Simulation summary

In3GaSb2As2 in Cm
functional: r²SCAN
mean Sb–neighbor distance (4 nearest neighbors): 2.788 Å